DFT results

According to HSE06, GaNaSiO4 (space group #173) has a computed band gap of 5.9 eV.

At the r2SCAN+rVV10 level, Bi3SrBaK3S8 (space group #166) shows a binding energy of a hydrogen-like donor of 3.4 meV, an orbital radius of a hydrogen-like donor of 41.1 Å and a static permittivity that screens a point charge of 57.3.

According to r2SCAN, Hf4AsN4Te (space group #47) has a volume of 18 Å³/atom.

At the r2SCANh level, Ba24Mo7PoO48 (space group P-1) shows a volume of 17 Å³/atom.

At the r2SCAN+rVV10 level, the (120) surface of PdPtS2 (space group P42/m) (remark: may be polar) shows a surface energy of 1.2 J/m2.

At the r2SCAN level, the (001) In8RbAs7Te2 surface (space group #115) shows an ionization energy of 2.1 eV.

At the r2SCAN level, La6Y13Pt45 intermetallic (space group #160) shows a formation energy of -1.0 eV/atom.

At the r2SCAN+rVV10 level, Fr2O (francium oxide) (space group #164) shows a bulk modulus of 14 GPa.

According to r2SCAN+rVV10, Ta3Zn4Sr8SbO20F4 (space group #2) has a computed band gap of 3.7 eV.

At the r2SCAN level, Ag7Ga6Te13 (silver gallium telluride) (space group #20) shows a computed band gap of 0.0 eV.

According to r2SCAN, ordered Mg0.9375Zn0.0625S (space group #217) has an electronic permittivity by r2SCAN of 3.85.

At the r2SCAN level, RhTiVO6 (rhodium titanium vanadium oxide) (space group #4) shows a net magnetic moment of 0.0 μB/atom.

At the HSE06 level, CdLi6Ge3Te2Se4S4 (space group #5) shows a computed least direct gap of 2.80 eV and a computed band gap with spin-orbit coupling of 2.67 eV.

According to LDA, MgIn8 intermetallic (space group #139) has a formation energy of 0.0 eV/atom.

At the r2SCAN+U+rVV10 level, the (11-1) surface of CuTaO3 (space group C2/m) shows an ionization energy of 5.9 eV.

According to r2SCAN, SrIr2Si2 (strontium iridium silicide) (space group #139) has a bulk modulus of 115 GPa.

At the r2SCAN+U level, Mn8Ca7LiTe8O48 (space group #149) shows a density of 4.71 g/cm³, an energy above competing phases of 22 meV/atom and a states at Fermi level of 0.23 per eV per atom.

According to r2SCAN, YPt2Cu7Au3 intermetallic (space group #44) has a formation energy of -0.3 eV/atom.

According to r2SCAN, Zr3Ta2Ga3C (zirconium tantalum gallium carbide) (space group #123) has a net magnetic moment of 0.0 μB/atom.

At the r2SCAN+rVV10 level, Cs4PtTe (space group Pmn21) shows a net magnetic moment of 0.0 μB/atom.

At the r2SCAN level, Na3BiB2O6 (space group #14) shows a volume of 12 Å³/atom.

According to r2SCAN+rVV10, BaHfBi intermetallic (space group #139) has a shear modulus of 15 GPa and a Young's modulus of 37 GPa.

According to LDA against the same mixture relaxed again, GaTiV2N2 (gallium titanium vanadium nitride) (space group #194) (compare: mixture) has an energy in LDA above the mixture of its competing phases of -21 meV per atom.

At the r2SCAN+rVV10 level, Cs2PtO2 (cesium platinum oxide) (space group #139) shows a density of 6.10 g/cm³, an energy above competing phases of -18 meV/atom and a cohesive energy of 3.87 eV/atom.